Q: What does DFT-PBEsol give for SiZr2NbO8 in P-4m2, No. 115?
A: The density is 5.705 g/cm³, the mean distance to the nearest neighbour is 1.975 Å, the lattice constant a is 3.476 Å, the lattice constant c is 10.39 Å and the mean distance from the Si site to its 4 nearest neighbours is 1.916 Å.

Task: estimate the DFT-PBE result for Fe2VBP in Cmcm, No. 63.
Answer: net moment 0.48 μB per atom

Q: What does DFT-PBE give for Ti3Hf2CN4 in R3m, No. 160?
A: The volume is 10.6 Å³ per atom.

Q: What does DFT-PBEsol give for CuNi in Pmmn, No. 59 (+0.75% isotropic strain within the (001) plane)?
A: The lattice constant a is 2.499 Å, the lattice constant b is 4.108 Å, the lattice constant c is 4.272 Å, the density is 9.255 g/cm³, the mean distance to the nearest neighbour is 2.450 Å and the shortest distance from Ni to its first shell of neighbours is 2.450 Å.